Simulation summary

a film of KYS₂(10-14) on Ag₂SeO₄(011) was studied in r²SCAN+rVV10, where its W_sep equals 0.910 J/m2, its minimum distance across the interface d_min equals 2.25 Å and its interface dipole barrier equals -1.10 eV.